First-principles data

formula & symmetry & theory & remark & top zone-centre optical mode [cm^-1] \\
\hline
Li2MgZnH6 & R3 & r²SCAN & without LO-TO splitting & 1471 \\